Calculated properties

Q: What does r2SCAN meta-GGA give for rhombohedral CaAg₄Bi₂ [R3̄m]?
A: The calculated VBM–CBM gap is 0.0 eV.

Q: What does TPSS give for orthorhombic SiC [Pmm2] ((010) in-plane biaxial strain of +2.4%)?
A: The calculated VBM–CBM gap is 0.0 eV.
Experimentally, unstrained SiC (4H, P63mc) has a band gap of 3.3 eV (indirect).